First-principles data

manganese cobalt silicide (Mn3Co3Si2) (space group R3m, rhombohedral) | PBEsol (remark: doubtful: the cells may be in different spin or electronic states, so their differences needn't come from the stated change) | density of states N(E) averaged over approximately E_F ± 0.2 eV 0.554 states/eV per atom | spin polarization near E_F 97.54 % | largest local magnetic moment (spin contribution) 2.864 μB
Zr2TaRh intermetallic (space group P4/mmm, tetragonal) | r2SCAN+rVV10 | density of states N(E) averaged over approximately E_F ± 0.2 eV 0.782 states/eV per atom | average band velocity magnitude at E_F 3.895 10⁵ m/s
Ag5Cu2 intermetallic (space group I4/mmm, tetragonal) | PBEsol | density of states N(E) averaged over approximately E_F ± 0.2 eV 0.278 states/eV per atom | polycrystalline shear modulus in the Voigt-Reuss-Hill approximation 37.37 GPa | Hill-averaged Young's modulus 102.2 GPa | C11 180.8 GPa | C12 85.32 GPa | C13 120.0 GPa
TiW4 intermetallic (space group I4/m, tetragonal) | HSE06 | density of states N(E) averaged over approximately E_F ± 0.2 eV 0.486 states/eV per atom
MnNi5Zn6 (space group Immm), (001) surface, 11.3 Å film | r2SCAN | density of states N(E) averaged over approximately E_F ± 0.2 eV 0.461 states/eV per atom | spin polarization near E_F -5.88 % | largest local magnetic moment (spin contribution) 3.739 μB
inverse Heusler Mn2CoGa (space group F-43m), (110) surface, 4.0 Å film | PBEsol+SOC | density of states N(E) averaged over approximately E_F ± 0.2 eV 0.664 states/eV per atom | largest local magnetic moment (spin contribution) 3.716 μB | maximum absolute m_orb over all atomic sites 0.061 μB
YTi2Ir2 (space group I4/mmm), (100) surface, 4.2 Å film | MVS | density of states N(E) averaged over approximately E_F ± 0.2 eV 1.140 states/eV per atom
PdPtSTe3 (space group P3m1, trigonal) | OFR2 (remark: doubtful: the average over energy may be far from the value at the Fermi level itself, and can even change the other way) | density of states N(E) averaged over approximately E_F ± 0.2 eV 0.478 states/eV per atom
Mg2Ga (space group P-62m) | r2SCAN | density of states N(E) averaged over approximately E_F ± 0.2 eV 0.292 states/eV per atom
Sr2IrAuIn4 intermetallic (space group Amm2, orthorhombic), (010)-oriented surface, 4.5 Å thick film | r2SCAN (remark: doubtful) | density of states N(E) averaged over approximately E_F ± 0.2 eV 0.533 states/eV per atom
yttrium iron germanide (YFeGe) (space group I4/mmm, tetragonal), (100)-oriented surface, 4.0 Å thick film | PBEsol | density of states N(E) averaged over approximately E_F ± 0.2 eV 1.096 states/eV per atom | spin polarization near E_F -25.30 % | largest local magnetic moment (spin contribution) 2.057 μB
V3W5 intermetallic (space group P4/mmm, tetragonal) | HISS | density of states N(E) averaged over approximately E_F ± 0.2 eV 0.484 states/eV per atom
magnesium lanthanum palladium germanide (MgLaPd2Ge2) (space group P-3m1, trigonal), (10-10)-oriented surface, 15.0 Å thick film | PBEsol | density of states N(E) averaged over approximately E_F ± 0.2 eV 0.583 states/eV per atom
Rh3Zn2Al (space group Cmmm), (010) surface, 12.6 Å film | EV93 | density of states N(E) averaged over approximately E_F ± 0.2 eV 0.445 states/eV per atom
cobalt indium oxide (Co3In2O8) (space group C2/m, monoclinic), (110)-oriented surface, 9.9 Å thick film | PBEsol | density of states N(E) averaged over approximately E_F ± 0.2 eV 0.546 states/eV per atom | spin polarization near E_F -69.72 % | largest local magnetic moment (spin contribution) 1.633 μB
RhCu3Ga3 (space group P63/m), (0001) surface, 8.2 Å film | r2SCAN | density of states N(E) averaged over approximately E_F ± 0.2 eV 0.329 states/eV per atom
Ti2Ru3Ni2Al3 intermetallic (space group C2/m, monoclinic), (100)-oriented surface, 11.9 Å thick film | HSE06 | density of states N(E) averaged over approximately E_F ± 0.2 eV 0.434 states/eV per atom
AgAl7 intermetallic (space group R-3m, rhombohedral), (11-20)-oriented surface, 7.2 Å thick film | r2SCAN+D3(BJ)-ATM | density of states N(E) averaged over approximately E_F ± 0.2 eV 0.353 states/eV per atom
LaNiCuGa (space group R3m), (11-20) surface, 6.3 Å film | r2SCAN | density of states N(E) averaged over approximately E_F ± 0.2 eV 0.755 states/eV per atom
CaCu2In (space group Pmma) | r2SCAN | density of states N(E) averaged over approximately E_F ± 0.2 eV 0.395 states/eV per atom
YSc2Cu intermetallic, (110) slab, ~8 Å thick, indexed on the ordered crystal's axes, outermost Sc replaced by Hf | HISS | density of states N(E) averaged over approximately E_F ± 0.2 eV 0.478 states/eV per atom | spin polarization near E_F 3.70 % | largest local magnetic moment (spin contribution) 0.150 μB
CrRh3 (space group Pm-3m) | r2SCAN | density of states N(E) averaged over approximately E_F ± 0.2 eV 0.980 states/eV per atom | average band velocity magnitude at E_F 5.115 10⁵ m/s | spin polarization near E_F 23.31 % | largest local magnetic moment (spin contribution) 2.804 μB
NbWMo intermetallic, (110) slab, thickness ≈ 8 Å, indexed as {10-10} in the underlying hexagonal cell, Al substituted for the outermost W | HSE06 | density of states N(E) averaged over approximately E_F ± 0.2 eV 0.633 states/eV per atom
TiPdZnAl intermetallic (space group F-43m, cubic), (110)-oriented surface, 6.5 Å thick film | r2SCAN | density of states N(E) averaged over approximately E_F ± 0.2 eV 0.644 states/eV per atom